{"compound": "dried amorphous SiO2, with strained, exposed Si and 1.4 free OH per nm²", "system": "C atom (bonded to 3 H and Al; one of 2 alike) of intact adsorbed AlMe2Cl, coverage 0.69 per nm²", "method": "PBEsol ΔSCF on r2SCAN+rVV10 geometries", "remark": "its lab check passed, but had no case like this; one small patch, and a learned potential made the glass; the surface is metastable, as it has a lower form; at best metastable, as a reacted form is lower", "binding energy Eb of the carbon 1s level with respect to the vacuum level of the surface without adsorbates (calibrated to one measured line) [eV]": 289.47}
{"compound": "Ir(111), with a quarter layer of O in fcc hollows (2×2)", "system": "C atom (bonded to 3 H and Si; C-Si 1.90 Å) of intact adsorbed SiMe4, coverage 0.98 per nm²", "method": "RPBE ΔSCF on r2SCAN+rVV10 geometries", "remark": "its lab check passed, but had no case like this", "C 1s core-electron binding energy (CEBE) from EF on a scale anchored to one measured line [eV]": 283.18}